First-principles data

When CHCHCHC adsorbate on NbSi2(10-12), Si-terminated is calculated with rev-vdW-DF2 (remark: this method missed its lab check), the formation energy (against CH4(g) and H2(g)) is 3.68 eV.
We ran DD-PBE0 on the O-site N dopant in low-density a-InGaZnO4 (5.53 g/cc) (original site bonds O–Ga 1.86 Å, O–Zn 1.96 Å, O–In 2.11 Å, EF = E_CBM, chemical potentials from ½N2 and ½O2) (remark: a learned potential made the glass; not checked against measurements, and a related check on crystals missed; a single hole may be bound too weakly; one site in one model) and found that its formation energy (charge 0) is 4.48 eV.
We ran HSE06 on missing N atom near the interface of a Si3N4 film on Si(111) (3.6 Å deep in amorphous Si3N4 measured from interface 2, site bonded to 3 Si atoms, Fermi level at the VBM of Si, N2 molecules as reservoir) (remark: one site in one model; not checked against measurements) and found that its formation energy (charge +3) is 1.58 eV.
When N adatom on Mo(111) is calculated with r2SCAN+rVV10//rev-vdW-DF2 (remark: the same calculation in rev-vdW-DF2 missed its lab check), the formation energy (against NH3(g) and H2(g)) is -0.67 eV.
We ran RPBE//rev-vdW-DF2 on Rh(C2H4)2Cp adsorbed on Rh(111) precovered with 10.2 O per nm² (1.57 nm² cell) (remark: the same calculation in rev-vdW-DF2 missed its lab check on clean surfaces) and found that its formation energy (against Rh(C2H4)2Cp(g)) is 0.45 eV.
When atomic Al adsorbed on Co(0001) is calculated with r2SCAN+rVV10//rev-vdW-DF2 (remark: the same calculation in rev-vdW-DF2 missed its lab check), the formation energy (against Al(s)) is 0.01 eV.
We ran HSE06 (relaxed in HSE06) on O-site N in amorphous In-Ga mixed oxide ([In]:[Ga] = 1:2) (O site originally coordinated by Ga (1.84 Å) and two In (2.11, 2.19 Å), EF at the CBM, referenced to ½N2 and ½O2) (remark: a learned potential made the glass; not checked against measurements, and a related check on crystals missed; one site in one model) and found that its formation energy (charge 0) is 4.57 eV and its formation energy (charge -1) is 3.50 eV.
When CH3C(ads) on Al3Sc(111) with Al/Sc termination is calculated with RPBE//rev-vdW-DF2 (remark: the same calculation in rev-vdW-DF2 missed its lab check), the formation energy (against CH4(g) and H2(g)) is 2.70 eV.
When adsorbed CF3C(O)CC(O)CF(O)O on Cu(111) is calculated with r2SCAN+rVV10//rev-vdW-DF2 (remark: the same calculation in rev-vdW-DF2 missed its lab check), the formation energy (against H2O(g), CH4(g), HF(g) and H2(g)) is 11.09 eV.
When N_O in amorphous In-Ga-Zn-O (In:Ga:Zn = 2:2:1) (relative to half a molecule each of N2 and O2, electron chemical potential at the CBM, O site originally bonded to In at 2.04, 2.06 and 2.07 Å) is calculated with HSE06 (remark: a learned potential made the glass; not checked against measurements, and a related check on crystals missed; a single hole may be bound too weakly; one site in one model), the formation energy (charge 0) is 4.86 eV.
We ran rev-vdW-DF2 on CH3NH adsorbate on TaSi2(10-12), Si-terminated (remark: this method missed its lab check) and found that its formation energy (against CH4(g), NH3(g) and H2(g)) is -0.39 eV.
We ran r2SCAN on H_i near the a-HfO2/a-SiO2 interface (amorphous HfO2 layer, 4.0 Å away from interface 2, bonded to 1 oxygen when the charge is +1 and to 3 hafnium when it is -1, Fermi level at the top of the valence band of amorphous HfO2, with respect to H2 molecules) (remark: one site in one model; not checked against measurements) and found that its formation energy (charge +1) is -2.49 eV.